DFT results

A gold-for-silicon substitution in α-silicon nitride (Wyckoff position 6c, coordinated by 4 N at an average distance of 1.74 Å, most favourable growth conditions, Δμ_Au = 0 eV and Δμ_Si = -1.6 eV relative to the elemental phases) was studied in r2SCAN with HSE06 band edges (remark: the defect may not keep this charge in a larger cell; an unsure finite-size correction; not checked against measurements), where its formation energy (charge +3, Fermi level at VBM) equals 7.81 eV.